crystal	space group	theory	unscreened Drude plasma frequency ħω_p [eV]	lowest bare plasma energy over all polarisations [eV]	lowest plasmon energy [eV]	percentage of solar radiation absorbed by an opaque slab [%]	luminous transmittance T_lum for a 10 nm thin film [%]	width of the hyperbolic frequency range [eV]
SrMgIn3 intermetallic	I-4m2	DFT-r2SCAN	4.26	3.10	11.06	42	18	0.30